Calculated properties

## hydroxylated m-HfO2(-111) slab with 2.3 singly coordinated and 2.3 bridge-bonded OH groups per nm² of surface, O atom (bonded to C and Si; accepting an H bond from O) of intact adsorbed (3-aminopropyl)triethoxysilane, coverage 0.76 per nm²
HSE06 ΔSCF on r2SCAN+rVV10 geometries results
remark: not checked against measurements; partly dissociated, with a bond stretched by over 18%; a bond of the surface opens
core-level O 1s binding-energy shift (relative to O bonded to C and Si in gaseous APTES): -0.43 eV

## bare Ge(100), with buckled dimers (p(2×2)), O atom (bonded to C and Si, and to Ge of the surface) of intact adsorbed Si(OEt)4, coverage 0.78 per nm²
r2SCAN ΔSCF on r2SCAN+rVV10 geometries results
remark: not checked against measurements
O 1s core-level shift (CLS) referenced to O bonded to C and Si in gas-phase tetraethoxysilane: 0.37 eV
initial-state part of the O 1s shift (relative to O bonded to C and Si in gaseous Si(OEt)4): 2.59 eV
final-state (screening) part of the O 1s shift (relative to O bonded to C and Si in gaseous Si(OEt)4): -2.22 eV